Relaxed structures from a DFT study of the aqueous cleavage of the Si-H bond of Si(SiH3)3-H (a cluster model of silicon) by F⁻; 6 further explicit waters

They can include metastable forms and fragments. Learned potentials proposed many of the starting structures.

The reactants' complex (1 F, 22 H, 6 O and 4 Si atoms, charge -1, singlet), relaxed in B3LYP-D4 in a continuum of water:
33
pbc="F F F"
Si 2.739 -1.593 0.229
Si 1.455 -2.049 -1.679
Si 1.432 -0.194 -3.113
Si -0.728 -2.682 -1.104
H 2.095 -3.19 -2.407
F 0.204 0.077 -0.253
O -0.497 -0.321 2.201
O -3.259 0.117 2.297
O -1.892 1.304 -1.171
O -0.169 2.451 2.501
O 1.424 2.327 0.218
O -2.635 2.638 1.151
H 3.952 -2.46 0.271
H 1.978 -1.852 1.479
H 3.212 -0.184 0.25
H 0.045 0.237 -3.425
H 2.092 -0.519 -4.41
H 2.163 0.959 -2.528
H -1.74 -1.755 -1.674
H -1.038 -4.041 -1.636
H -0.915 -2.742 0.368
H -0.209 -0.237 1.246
H 0.045 -1.029 2.578
H -3.189 1.025 1.928
H -2.322 -0.177 2.314
H -2.536 0.629 -1.43
H -1.099 0.79 -0.85
H -0.259 1.478 2.597
H 0.459 2.534 1.745
H 2.358 2.134 0.383
H 1.017 1.444 -0.004
H -1.778 2.669 1.637
H -2.405 2.212 0.291

The products' complex (1 F, 22 H, 6 O and 4 Si atoms, charge -1, singlet), relaxed in B3LYP-D4 in a continuum of water:
33
pbc="F F F"
Si 0.017 2.656 0.616
Si -1.427 0.844 0.209
Si -2.734 -0.021 1.957
Si -1.976 0.352 -2.026
H 1.202 2.221 -2.646
F -2.782 2.146 0.107
O 2.144 -0.395 -1.181
O -0.882 -3.007 -0.085
O 3.541 -0.091 1.144
O 1.314 -3.006 -1.869
O -0.178 -0.472 0.396
O 1.282 -0.54 2.631
H 1.466 2.305 0.653
H -0.136 3.726 -0.413
H -0.292 3.302 1.927
H -4.095 -0.395 1.471
H -2.945 0.999 3.025
H -2.178 -1.231 2.63
H -1.016 -0.567 -2.704
H -3.315 -0.305 -2.114
H -2.066 1.58 -2.868
H 2.739 -0.253 -0.401
H 2.197 0.411 -1.716
H 0.581 -0.405 -0.224
H -0.682 -2.053 0.134
H 2.781 -0.255 1.76
H 4.17 -0.807 1.321
H 0.524 -3.084 -1.291
H 1.644 -2.101 -1.692
H 1.123 1.715 -3.21
H -1.73 -2.984 -0.553
H 1.039 0.228 3.169
H 0.668 -0.512 1.842

An intermediate (1 F, 22 H, 6 O and 4 Si atoms, charge -1, singlet), relaxed in B3LYP-D4 in a continuum of water:
33
pbc="F F F"
Si 2.636 -0.391 2.087
Si 0.594 0.402 1.266
Si 1.751 2.28 0.131
Si -0.64 1.917 2.554
H 0.085 -0.043 -0.058
F -0.366 -1.066 2.003
O -2.787 0.927 -0.864
O 1.4 -0.218 -2.819
O -1.557 -2.538 -1.751
O -2.554 -1.415 0.606
O -1.384 -0.076 -3.059
O 1.169 -2.634 -1.492
H 3.246 0.642 2.972
H 2.587 -1.66 2.869
H 3.599 -0.612 0.968
H 0.83 3.347 -0.392
H 2.791 3.056 0.888
H 2.489 1.84 -1.108
H 0.251 2.979 3.104
H -1.402 1.346 3.702
H -1.637 2.612 1.686
H -2.738 0.138 -0.274
H -2.404 1.651 -0.346
H 1.41 -1.056 -2.296
H 1.808 0.446 -2.24
H -1.553 -1.717 -2.3
H -1.951 -2.243 -0.9
H -3.282 -1.751 1.15
H -1.77 -1.329 1.209
H -0.409 0.002 -2.942
H -1.791 0.393 -2.294
H 0.177 -2.659 -1.508
H 1.403 -2.573 -0.553
